Crystal	System	Functional	Remark	Result
amorphous SiO2 with 4.1 OH per nm²	MoCl5 adsorbed on a full inhibitor layer of (dimethylamino)dimethyl(3,3,3-trifluoropropyl)silane (bound by SiMe2(C2H4CF3)(NMe2) + H* → SiC5H10F3* + C2H7N; 2.1 per nm²), less one molecule per cell,, 1.45 nm² cell	rev-vdW-DF2//r²SCAN+rVV10	not checked against measurements; one patch of a glass that a learned potential made; the slab has a lower form	molecular E_ads, negative for exothermic adsorption -0.71 eV
pristine TiN(100)	reaction MoO2Cl2 → MoO2Cl* + Cl* at a full inhibitor layer of 1,2-ethanedithiol (bound by ethanedithiol → C2H5S2* + ½ H2; 3.4 per nm²), less one molecule per cell,, surface cell area 1.78 nm²	r²SCAN+rVV10	not checked against measurements; other bonds change too; the reference layer relaxed to a lower form	ΔE, separated reactants → adsorbed products -3.71 eV
amorphous HfO2 with 6.7 OH per 100 Å² of surface	tetrakis(dimethylamido)hafnium adsorbed on a full inhibitor layer of phenylphosphonic acid (bound by PhPO3H2 + OH* → PC6H5O3* + H* + H2O; 3.3 per nm²), less one molecule per cell,, surface cell area 1.19 nm²	transition-state theory on HSE06-D3(BJ)//r²SCAN+rVV10	not checked against measurements; one patch of a glass that a learned potential made; with estimated vibrations	k_B T² d ln k_des/dT for molecular desorption at 250 °C 0.89 eV; log10 of the molecular desorption rate constant in s⁻¹ at 150 °C 8.4; log10 of the molecular desorption rate constant in s⁻¹ at 250 °C 10.5; log10 of the molecular desorption rate constant in s⁻¹ at 350 °C 11.8
clean Ru(0001) surface	HfCl4 adsorbed on a full inhibitor layer of (dimethylamino)dimethyl(octyl)silane (bound by SiMe2(nOct)(NMe2) → SiC12H28N* + ½ H2; 1.9 per nm²), surface cell area 1.57 nm²	transition-state theory on rev-vdW-DF2//r²SCAN+rVV10	not checked against measurements; it binds more strongly between the inhibitors; the inhibitors move aside, over an unknown barrier; with estimated vibrations	k_B T² d ln k_des/dT for molecular desorption at 250 °C 0.39 eV; log10 of the molecular desorption rate constant in s⁻¹ at 150 °C 11.9; log10 of the molecular desorption rate constant in s⁻¹ at 250 °C 12.8
bare Cu(100)	bis(ethylcyclopentadienyl)ruthenium adsorbed, 1.01 nm² cell	transition-state theory on rev-vdW-DF2//r²SCAN+rVV10	this method missed its lab check on desorption; crowded by its periodic images	k_B T² d ln k_des/dT for molecular desorption at 250 °C 0.80 eV; log10 of the molecular desorption rate constant in s⁻¹ at 150 °C 7.5; log10 of the molecular desorption rate constant in s⁻¹ at 250 °C 9.4; log10 of the molecular desorption rate constant in s⁻¹ at 350 °C 10.6; log10 of the molecular desorption rate constant in s⁻¹ at 450 °C 11.5
bare W(110)	reaction Mo(NMe2)4 → Mo(NMe2)3* + NMe2* (Mo(NMe2)4 = tetrakis(dimethylamido)molybdenum) at a full inhibitor layer of butanethiol (bound by BuSH → C4H9S* + ½ H2; 6.1 per nm²), 1.48 nm² cell, gas at 10 Pa	transition-state theory on rev-vdW-DF2//r²SCAN+rVV10	not checked against measurements; a surface atom is drawn up, over an unknown barrier; from a constrained structure, not a true saddle; the final products' energy is unknown; with estimated vibrations	log₁₀ of the net reaction rate per surface site (s⁻¹) at 150 °C, side reactions ignored -110.6; log₁₀ of the net reaction rate per surface site (s⁻¹) at 250 °C, side reactions ignored -90.6; log₁₀ of the net reaction rate per surface site (s⁻¹) at 350 °C, side reactions ignored -77.1